Simulation summary

Compound	Space group	Case	Functional	Remark	Hole conductivity effective mass (directional harmonic mean) [m_e]
LiBaLaTeO6	F-43m	at 8 GPa	mBJ	doubtful	1.504